[PBEsol] rhombohedral HfZrCSe (R3m), -1.2% isotropic strain within the (0001) plane: ε⊥ (normal to the (0001) plane) = 0.855 %
[r2SCAN] monoclinic TiMo3N4 (P2/m), -0.8% isotropic strain within the (001) plane: density of states N(E) averaged over approximately EF ± 0.2 eV = 0.410 states/eV per atom, strain energy = 3.028 meV atom⁻¹, average in-plane stress (tensile positive) = -5.822 GPa
[rVV10] TiMoTe4 (P-6m2), +1.5% shear strain between [11-20] and [0001]: density of states N(E) averaged over approximately EF ± 0.2 eV = 0.314 states/eV per atom, strain energy = 0.211 meV atom⁻¹, shear stress component = 0.165 GPa
[r2SCAN] L12 Fe3Pt (Pm-3m): density of states N(E) averaged over approximately EF ± 0.2 eV = 0.957 states/eV per atom, avg. Fermi velocity vF = 3.284 10⁵ m/s, spin polarization P close to the Fermi level = -72.70 %, maximum site-projected spin moment = 2.960 Bohr magnetons; vs experiment: ordered moment 2.7 μB (ordered fcc, for Fe)